{"formula": "rhombohedral Ba4 Sr1 Te5", "sg": "R-3m", "xc": "r2SCAN+rVV10", "heat of formation [eV per atom]": -2.1}
{"formula": "monoclinic Mn1 O11 P4", "sg": "P2₁/c", "xc": "r2SCAN+U", "hull distance [meV atom⁻¹]": 0.0, "mass density [g cm⁻³]": 2.68}
{"formula": "monoclinic Ge1 K1 S4 Tb1", "sg": "P2₁", "xc": "r2SCAN+rVV10 and r2SCAN", "C46 [GPa]": 0.4}
{"formula": "CaTcO3", "sg": "Pnma", "case": "at 600 K", "xc": "r2SCAN meta-GGA", "median mean free path of heat-carrying phonons [nm]": 13, "κ-weighted median phonon speed [km/s]": 3.7, "median lifetime of the phonons responsible for heat conduction [ps]": 3.3}